Computed values

Crystal	Space group	Functional	Remark	Magnetization M [μB/atom]
TiNbC2	P4/mmm	GGA-PBEsol	-	0.0
ZrNb2	P-3m1	r2SCAN+rVV10	-	0.0
WB6O12	R-3	r²SCAN	-	0.0
TlBa2BiTi4O12	Amm2	r²SCAN	-	0.0
PbBi3Sb6	R3m	r2SCAN+rVV10	-	0.0
HfTaIr6B8	P-6	r²SCAN	-	0.0
Al4CO4	Cmc2_1	r²SCAN	-	0.0
LiYF4	I4_1/amd	r²SCAN	-	0.0
O2F2	C2	PBE0	-	0.0
Ba2BiCdO6	R-3	r2SCAN+rVV10	-	0.0
BeAl2S4	Pnma	r2SCAN+rVV10	-	0.0
Gd2AlSbO7	Imma	r²SCAN	-	0.0
BaNi3O6	C2/m	r²SCAN	-	0.0
Cu9Zn7Ga2	P-31m	r²SCAN	-	0.0
TlBa2Cd2V3O12	I4_1/acd	r²SCAN	-	0.0
Th3O2S3	I4/mmm	r2SCAN+rVV10	-	0.0
Ga2Sn2O7	I4/m	r²SCAN	-	0.0
Cd2AsI	P3m1	r2SCAN+rVV10	-	0.0
NaMg5CdInO8	P-1	r²SCAN	-	0.0
Sb2Se2S	R-3m	r2SCAN+rVV10	-	0.0
Pb2Lu2O5	P-4m2	r²SCAN	-	0.0
CsPt2As3	R-3m	r²SCAN	-	0.0
Cs3MoO4	Pnma	r2SCAN+U	-	0.0
ScInSnSe4	R3m	vdW-DF3-opt2	-	0.0
Cu2HgSiTe2S2	C2	r²SCAN	-	0.0
M-fergusonite LuNbO4	-	r²SCAN	-	0.0
Mg4P6N12Te	R3m	r²SCAN	-	0.0
Ni4VO4(PO4)F2	P2_1/c	r²SCAN	-	0.0
Hf6MoN7	R-3	r²SCAN	-	0.0
RhMoO4	Cmmm	r2SCAN+U	the magnetic order is undecided	0.2
V3CuZn	P4/nmm	r²SCAN	-	0.0
ThAsH	P-6m2	r²SCAN	-	0.0